crystal; space group; case; theory; result
LaMnO₃; Pnma; Cd at the Mn position, substitution level 1/8; r²SCAN; "lattice parameter a 5.593 Å; b-axis length 7.877 Å; c-axis length 5.568 Å; ⟨dNN⟩ (dopant site, 6-fold coordination) 2.201 Å; relative change in mean atomic volume 2.044 %"
Al₅CoNi₂Ru₂; P4/mmm; neutral Ni-site vacancy, simulation box of 40 atoms; PBEsol+DMFT; "largest paramagnetic-state d-shell local moment at long times 0.310 μB; largest instantaneous d-shell magnetic moment 1.375 μB"
CSi₂; Cm; N at the C position (site 3 of 4), 25% N-doped; r²SCAN; electronic density of states near the Fermi level (within about 0.4 eV) 0.121 states/eV per atom
HfSb₂ (010) surface; Pnnm; film thickness 3.7 Å; HISS; electronic density of states near the Fermi level (within about 0.2 eV) 0.413 states/eV per atom